First-principles data

1. ordered P₂Se₀.₇₅S₀.₂₅ [Cm, no. 8]: vdW-DF3-opt2 energy of mixing from P2Se and P2S in the P21/m structure 0.051 meV/atom